Calculated properties

formula  symmetry  functional  remark  energy of mixing from Pt3Ga and Pt3Sn in the Pm-3m structure [meV/atom]
Pt9Ga2Sn  P-3m1  PBE  doubtful: it includes the strain energy of another functional's geometry  0.692